Lu2Ge2O7 (lutetium pyrogermanate) (C2/m, monoclinic) by DFT (PBEsol) → bulk modulus K 137 GPa